DFT results

elementary step (CH3)2NNH2* → CH3N(CH2)NH2* + H* on NH-covered Ru(0001) with 9.8 preadsorbed NH per nm², 1.02 nm² cell by rev-vdW-DF2 (remark: the layer rearranges into a higher form than its reference, and a lower one may exist) → C-H distance in the transition state (breaking bond) 1.46 Å, magnitude of the transition state's imaginary frequency (rigid slab) 897 cm-1, net Bader charge on the adsorbate in the transition state -0.13 e, zero-point correction to the forward barrier -0.15 eV
solid Cu2(C10H21N2)2 (C10H21N2 has SMILES CCC(C)N=C(C)[N-]C(C)CC), molecular crystal, space group C2/c, 2 formula units per primitive cell, an ordered model of a disordered crystal by r2SCAN-D4//rev-vdW-DF2 (remark: the same calculation in rev-vdW-DF2 missed its lab check on differences between like compounds; melting and decomposition are ignored; this method overstates metal-organics' vapor pressures, on average over tenfold; the crystal's structure is less sure, from a coarse mesh; a very soft mode may overstate the entropy and pressure) → log10 of the vapor pressure in Pa (125 °C) 1.8
bare Rh(111), N atom (in NH2; bonded to 2 H, and to 2 Rh of the surface) of the adsorbed product of the step NH3 → NH2* + H* (NH3 dissociates at a bond to H), coverage 1.01 per nm² by PBEsol ΔSCF on r2SCAN+rVV10 geometries (remark: the product may have lower forms) → core-level N 1s binding energy (from the Fermi level, calibrated to one measured line) 398.20 eV
breaking of the Si-N bond of Si(SiH3)2(NH2)-NHSiH3 by OH⁻ in water (silicon-rich nitride cluster model), 3 further explicit waters, etchant at 1 mol/L, associative path by LC-ωPBE-D3(BJ)/SMD//B3LYP-D4 (remark: this method missed its lab check) → Gibbs energy of the third intermediate relative to the separated reactants (adduct, 25 °C) 26.5 kJ/mol, Gibbs energy of the fourth intermediate relative to the separated reactants (adduct, 25 °C) 46.2 kJ/mol, Gibbs energy of the fifth transition state relative to the separated reactants (2 Si-N bonds break and H transfer, 25 °C) 50.5 kJ/mol, Gibbs energy of the product complex relative to the separated reactants (25 °C) -18.8 kJ/mol